{"compound": "cubic diamond (carbon)", "system": "complex formed by a C interstitial and a C interstitial, charge -1, C1 symmetry, local vibrational mode: the highest of 9 found about its light atoms, mainly a stretch of C-C", "method": "r2SCAN", "fraction of the mode's kinetic energy on one C atom 1.28 Å from the defect C atom": 0.45, "fraction of the mode's kinetic energy on the defect C whose nearest-C distance is the shorter": 0.42, "fraction of the mode's kinetic energy on one C atom 1.43 Å from the defect C atom": 0.07, "fraction of the mode's kinetic energy on one C atom 1.36 Å from the defect C atom": 0.04, "deviation of the local-mode displacement from a ⟨110⟩ direction for the defect C atom having the shorter C–C nearest-neighbour distance [degrees]": 15}
{"compound": "elementary step HCOOH* → HCOO* + H* on C2H5-covered Ru(0001) with 4.9 preadsorbed C2H5 per nm²", "system": "1.02 nm² cell", "method": "harmonic transition-state theory on RPBE//rev-vdW-DF2", "remark": "the layer has a lower arrangement that the search missed; the search may have missed a lower arrangement of the layer", "log10 of the reverse rate coefficient in s⁻¹ per surface site at 300 °C, for unit coverages of the reacting species": 0.3}
{"compound": "ordered Hf0.5Zr0.5O2", "space_group": "P21", "system": "substitutional Zn on the Zr site, an ordered alloy", "method": "DD-RSH-CAM", "(0/2-) charge transition level above the VBM [eV]": 2.08, "(0/2-) charge transition level below the CBM [eV]": 4.64}
{"compound": "wurtzite-type ZnO(0001) capacitor with Zr-terminated ZrN(111) electrodes at zero bias", "system": "8 cation planes thick, rock-salt ZrN strained to fit the film, single domain", "method": "LDA on r2SCAN+rVV10 geometries", "remark": "the same calculation in HSE06 missed its lab check; an interface reacted; sensitive to the k-mesh; a band edge is near the Fermi level in r2SCAN+rVV10, so carriers may spill into the film", "conduction-band offset from the electrode Fermi level (P away from the interface) [eV]": -0.40, "electron Schottky barrier height with polarization pointing toward the interface [eV]": -0.41, "hole barrier height for polarization directed away from the interface [eV]": 1.16, "hole Schottky barrier height with polarization pointing toward the interface [eV]": 1.17}
{"compound": "rhombohedral lanthanum aluminate", "system": "complex formed by substitutional N on the O site and substitutional Si on the Al site, charge +4, C1 symmetry, atom: the defect's N, with 2 O, 1 Si and 3 La as neighbours", "method": "r2SCAN", "on-site force constant along the stiffest axis (all other atoms fixed) [eV/Å²]": 37.2, "self-force constant along the middle principal axis with the rest of the lattice frozen [eV/Å²]": 22.8, "minimum principal value of the onsite force-constant tensor Φ_ii (all other atoms clamped) [eV/Å²]": 15.5}
{"compound": "bare (111)-oriented platinum surface", "system": "ordered monolayer of the carboxylic acid C8H8O2 (R-COOH → RCOO* + ½ H2, R = benzyl), 3.75 molecules per nm², 1 per cell", "method": "optB88-vdW on rev-vdW-DF2 geometries", "remark": "not checked against measurements; noisy by about 0.05 eV", "bare-surface work function Φ_0 [eV]": 6.00}
{"compound": "initial complex of Si(CH3)3(OCH3) with Al(CH3)3 on the gas-phase ligand-exchange pathway to Si(CH3)4 + Al(CH3O)(CH3)2", "system": "singlet", "method": "ωB97X-D3(BJ)", "Al–O separation for the bond created by the reaction [Å]": 2.01, "Mayer bond order (MBO) of the Al–O bond created during the reaction": 0.39}
{"compound": "NiSi", "space_group": "Pnma", "system": "Ge-C pair (Ge on Si's site and C off-centre on a vacant Ni site), MnP type structure, 96-site supercell, 3.41 Å apart, on lattice sites 3.93 Å apart, sharing 1 host neighbour, C beside 4 Si and 1 Ni", "method": "r2SCAN", "V_rel(pair) − ΣV_rel(isolated defects) [Å³]": 0.0, "maximum host-atom displacement [Å]": 0.65, "Ge Bader charge [e]": 0.24, "shortest germanium-nickel distance [Å]": 2.31, "off-centre shift of germanium relative to its lattice site [Å]": 0.05, "C Bader charge [e]": -2.53}
{"compound": "hydroxylated wurtzite ZnO(0001) with a bridging OH density of 5.6 × 10¹⁴ cm⁻²", "system": "N atom (in C6H15InN; bonded to 3 C; accepting an H bond from O) of the adsorbed product of the step O-H* + InMe2(dmp) → O-InMe(dmp)* + CH4 (dmp = 3-dimethylaminopropyl), coverage 0.92 per nm²", "method": "PBEsol ΔSCF on r2SCAN+rVV10 geometries", "remark": "not checked against measurements; the slab has an unscreened polarization field; the product may have lower forms", "core-level N 1s binding-energy shift (relative to N bonded to 3 C and In in gaseous InMe2(dmp)) [eV]": -2.37}
{"compound": "complex of Hf(CH3O)4 with atomic bromine that precedes the gas-phase abstraction yielding Hf(CH3O)3(HCHO) and HBr", "system": "doublet", "method": "ωB97X-D3(BJ)", "interatomic distance R(C-H) for the bond cleaved during the reaction [Å]": 1.11, "Mayer bond order of the C–H bond broken in the reaction": 0.97, "Br–H separation for the bond created by the reaction [Å]": 3.36, "Mayer bond order (MBO) of the Br–H bond created during the reaction": 0.00}
{"compound": "monoclinic gallium oxide", "system": "complex formed by substitutional Li on the Ga site and substitutional Sn on the Ga site, charge 0, spin 1/2, on the Ga site with 6 O at a mean 2.00 Å and the Ga site with 6 O at a mean 2.00 Å, about C1 symmetry, nucleus: Ga with 4 O at 1.80 to 1.88 Å, 3.31 Å from the atom with the most spin", "method": "HSE06", "⁶⁹Ga quadrupole coupling constant [MHz]": 19.9, "quadrupolar asymmetry parameter η_Q": 0.57, "Voronoi atomic spin population ρ [electrons]": -0.002, "local p-channel spin population (PAW-sphere projection) [electrons]": -0.001}
{"compound": "hydroxylated (-111) surface of monoclinic HfO2 with 2.3 terminal OH/nm² and 2.3 bridging OH/nm²", "system": "band of the C-H stretch of CH3 bonded to C (the higher in wavenumber of 2 such; one mode per cell) at the reacting site after the step O-H* + AlEt3 → O-AlEt2* + C2H6, 1.3 nm² cell", "method": "rev-vdW-DF2", "remark": "such values missed their lab check in r2SCAN+rVV10; the product may have lower forms", "ω_harm [cm-1]": 2946}
{"compound": "α-quartz silica", "system": "substitutional Cd on the Si site, charge +1, spin 3/2, about C1 symmetry, nucleus: O with 1 Si at 1.59 Å and 1 Cd at 2.02 Å, 2.58 Å from the atom with the most spin", "method": "r2SCAN on HSE06 geometries", "remark": "a lower, rearranged state exists; in a test radical the isotropic part was over 25% off the all-electron value", "isotropic hyperfine interaction with the oxygen-17 nucleus [MHz]": -17.3, "anisotropic ¹⁷O hyperfine coupling constant b (A∥ = a + 2b) [MHz]": -5.18}
{"compound": "the aqueous cleavage of the Si-N bond of SiF3-NHSi(OH)3 (a cluster model of silicon nitride) by H3PO4", "system": "3 further explicit waters, etchant at 1 mol/L, an alternative to the lowest path found, associative path", "method": "ωB97M-V/SMD//B3LYP-D4", "remark": "this method missed its lab check; rough, as a constrained structure stands in for a saddle; the vibrations don't confirm a saddle; ωB97M-V's Si-N barriers are far below those from measured etch rates", "largest free energy barrier at 25 °C measured from the reactants or any preceding minimum [kJ/mol]": 46.6}
{"compound": "tetragonal ZrO2 (P42/nmc) whose O sites are 1.56% vacant, uncompensated", "system": "clamped to the polar phase's (001) plane at 0% biaxial strain, in its own lowest orientation, Zr32O63 cell", "method": "HSE06 on r2SCAN+rVV10 geometries", "remark": "not checked against measurements", "highest occupied level relative to that of the polar Pca2_1 film, aligned at the anions [eV]": 0.20, "conduction band edge relative to that of the polar Pca21 film, with levels aligned at the anions [eV]": 0.15}
{"compound": "TaAl3", "space_group": "I4/mmm", "system": "D022 structure, in biaxial tension in (001), equal strains in the plane, free along its normal", "method": "r2SCAN", "in-plane Cauchy stress (σ_1 + σ_2)/2 under 0.8% biaxial strain [GPa]": 2.71, "in-plane Cauchy stress (σ_1 + σ_2)/2 under 2% biaxial strain [GPa]": 6.36, "in-plane Cauchy stress (σ_1 + σ_2)/2 under 4% biaxial strain [GPa]": 11.5, "in-plane Cauchy stress (σ_1 + σ_2)/2 under 6% biaxial strain [GPa]": 15.5, "in-plane Cauchy stress (σ_1 + σ_2)/2 under 8% biaxial strain [GPa]": 18.6, "in-plane Cauchy stress (σ_1 + σ_2)/2 under 10% biaxial strain [GPa]": 21.0}
{"compound": "the gas-phase protolysis IrCl(CO)3 + (CH3)2NNH2 → Ir(CH3N(CH3)NH)(CO)3 + HCl", "method": "PW6B95-D3(BJ)//ωB97X-D3(BJ)", "remark": "the same calculation in ωB97M-V missed its lab check on transition metals' reaction enthalpies", "ΔH_rxn at 298 K [kJ/mol]": 76.2}
{"compound": "cubic scandium oxide", "system": "La interstitial defect, in the lowest form on its migration path", "method": "r2SCAN", "remark": "a rival form or path lies close; not checked against measurements", "lowest diagonal component of the elastic dipole tensor in its principal axes, for charge state +3 and a Fermi level at the valence band edge (positive if it swells the crystal) [eV]": 21.6, "intermediate principal double-force moment of the defect (elastic dipole, positive = expansive), charge +3, Fermi level at the top of the valence band [eV]": 24.0, "maximum eigenvalue of the elastic dipole tensor P_ij for q = +3 and E_F = E_VBM (positive = expansive) [eV]": 24.0}
{"compound": "Ir(111) with one fcc-bound O atom per four top-layer Ir atoms (2×2 periodicity)", "system": "C atom (bonded to 3 H and N; one of 8 alike) of intact adsorbed Ti(NMe2)4, coverage 0.98 per nm²", "method": "PBEsol ΔSCF on r2SCAN+rVV10 geometries", "remark": "not checked against measurements; partly dissociated, with a bond stretched by over 18%", "core-level C 1s binding-energy shift (relative to C bonded to 3 H and N in gaseous Ti(NMe2)4, a mean over 8 such atoms, after adding the adsorbate-free surface's work function) [eV]": -0.52}
{"compound": "hydroxylated α-Al2O3(0001) surface with 15.3 bridging OH groups per nm²", "system": "C atom (bonded to 3 H and N; one of 6 alike) of intact adsorbed Ga(NMe2)3, coverage 0.73 per nm²", "method": "PBEsol ΔSCF on r2SCAN+rVV10 geometries", "remark": "not checked against measurements", "core-level C 1s binding-energy shift (relative to C bonded to 3 H and N in gaseous Ga(NMe2)3) [eV]": -1.27}
{"compound": "gaseous RhH(PF3)4", "system": "10 Pa in 100 Pa of N2", "method": "unimolecular rate theory on ωB97M(2)//PBE0-D3(BJ)", "remark": "the same calculation in ωB97M-V missed its lab check on main-group rates", "common logarithm of the upper bound to the total one-step unimolecular thermal decomposition rate in s⁻¹ at 100 °C": 0.4, "common logarithm of the upper bound to the total one-step unimolecular thermal decomposition rate in s⁻¹ at 200 °C": 4.5, "conservative (lower-bound) decomposition temperature, total one-step unimolecular rate of 0.01 s⁻¹ [°C]": 60}
{"compound": "Ta(CH3)(NH3)Cl2 adsorbed on N-terminated ε-TaN(10-11)", "method": "rev-vdW-DF2", "remark": "some starts fell apart, so it may be short-lived", "intramolecular C–H bond length of the adsorbed species [Å]": 1.15}
{"compound": "amorphous In-Zn oxide (In:Zn = 5:1)", "system": "Zn atom (bonded to 4 O; 3.11 Å from the defect) at an O vacancy holding one H (charge +1; as H on metal; the missing O was bonded to 3 In; nearest metals In at 2.0 Å, In at 2.0 Å, In at 2.2 Å, Zn at 3.3 Å and In at 3.6 Å)", "method": "r2SCAN", "remark": "such values missed their lab check; a learned potential made the glass", "⁶⁷Zn quadrupole coupling C_Q (eQV_zz/h) [MHz]": 13.1, "η_Q": 0.80}
{"compound": "rutile titanium dioxide", "space_group": "P42/mnm", "system": "substitutional W on the Ti site, charge 0, spin 1, about Cs symmetry, nucleus: Ti with 6 O at 1.88 to 2.01 Å, 2.89 Å from the atom with the most spin", "method": "HSE06", "remark": "hardly checked against measurements for such a metal; much of the isotropic part may be the PAW potential's error; the orbital term is left out, and may be large", "principal titanium-47 hyperfine parameter closest to zero [MHz]": 0.30, "intermediate-magnitude principal value of the ⁴⁷Ti hyperfine tensor [MHz]": -0.71, "principal value of A(⁴⁷Ti) with the largest magnitude [MHz]": 0.88, "core-polarization contribution to the ⁴⁷Ti isotropic hyperfine coupling [MHz]": 1.87}
{"compound": "H interstitial near the nitrided SiO2/4H-SiC interface on the polar (0001) and (000-1) faces", "system": "0.2 Å into the amorphous SiO2 from interface 2, the C face, (000-1), of 4H-SiC against nitrided SiO2, bonded to 1 N at charge +1, bonded to 1 C at charge -1", "method": "HISS", "remark": "one site in one model; shallow levels aren't counted; includes a wider rearrangement of the stack; its rebonding leaves an atom further out short of a bond", "q(E_F = E_VBM), 4H-SiC [e]": 1, "equilibrium charge state at E_F = E_C in 4H-SiC [e]": -1}
{"compound": "the second intermediate in the aqueous cleavage of the Sn-O bond of SnF3-OSi(OH)3 (a cluster model of a silicate of Sn) by HF with H3O⁺", "system": "3 further explicit waters, etchant at 1 mol/L, its parts already together, a path on which the metal first binds the new group; at this point: with the bond whole and a new group other than water on the metal", "method": "B3LYP-D4/C-PCM", "tin–oxygen separation along the bond to the leaving group [Å]": 2.167}
{"compound": "magnesium aluminate spinel", "system": "substitutional Au on the Mg site", "method": "r2SCAN", "remark": "this charge state isn't settled", "nearest-neighbour Au–O distance, charge state +1 [Å]": 1.93, "displacement of Au from the lattice site in charge state +1 [Å]": 0.45}
{"compound": "ordered GeSe0.75S0.25", "space_group": "P-1", "system": "substitutional Ga on the Ge site, an ordered alloy, on the 2i site with 1 S + 2 Se neighbours at a mean 2.53 Å", "method": "DD-RSH-CAM", "remark": "a charge may not be stable; this method missed its lab check on levels", "E_ZPL (electron capture, initial charge 0) [eV]": 0.90}
{"compound": "cubic dysprosium oxide", "system": "Ar interstitial defect", "method": "HSE06", "remark": "this charge state isn't settled", "nearest-neighbour Ar–O distance, charge state +3 [Å]": 2.54, "nearest-neighbour Ar–O distance, charge state 0 [Å]": 2.55, "nearest-neighbour Ar–O distance, charge state -1 [Å]": 2.52}
{"compound": "alpha-bismuth selenide", "system": "substitutional Li on the Bi site", "method": "HSE06", "nearest-neighbour Li–Se distance, charge state +2 [Å]": 2.57, "displacement of Li from the lattice site in charge state +2 [Å]": 0.59, "nearest-neighbour Li–Se distance, charge state -2 [Å]": 2.71, "displacement of Li from the lattice site in charge state -2 [Å]": 0.04}
{"compound": "transition state of the gas-phase ligand exchange V(N(CH3)2)4 + SiH2Cl2 → V(N(CH3)2)3Cl + SiH2ClN(CH3)2", "system": "doublet path", "method": "ωB97X-D3(BJ)", "modulus of the imaginary frequency ω‡ [cm-1]": 101, "Hirshfeld group charge Q of the atoms originating from the first reactant [e]": 0.25, "net spin population on the first reactant fragment": 0.98}
{"compound": "self-supporting (101)-cut sheet of tetragonal anatase (I41/amd) TiO2 made up of 6 layers of cations", "system": "2×1 cell, bare, doped with 1 Ce for Ti per 39 Å² cell, dopants in the outermost cation layer", "method": "r2SCAN+rVV10", "remark": "not checked against measurements", "site-averaged cerium effective coordination number": 4.8, "average Ce bond length [Å]": 2.150, "average q_Bader(Ce) [e]": 2.35, "mean change of the bond vectors well away from the dopants [Å]": 0.01}